Simulation summary

formula & symmetry & functional & elastic stiffness constant C$_{44}$ [GPa] & Poisson's ratio (Hill) & longitudinal acoustic velocity (polycrystalline average) [km/s] & transverse wave speed c$_{T}$ in a polycrystalline solid [km/s] & Debye temperature from elastic constants [K] \\
\hline
HfZrSnS$_{6}$ & No. 156 & SevenNet-0 (machine-learned potential) & 29.75 & 0.387 & 4.814 & 2.068 & 251.8 \\